Simulation summary

rev-vdW-DF2 predicts that the dissociation of adsorbed SiH3CH3 into adsorbed CH3 and SiH3 on Si-terminated Mo3Si(110) with 7.4 preadsorbed Br atoms per nm² (surface cell area 1.35 nm²) has a C-Si distance in the transition state (breaking bond) of 2.26 Å, a magnitude of the transition state's imaginary frequency (rigid slab) of 146 cm-1, a net Bader charge on the adsorbate in the transition state of -0.48 e and a zero-point correction to the forward barrier of -0.03 eV.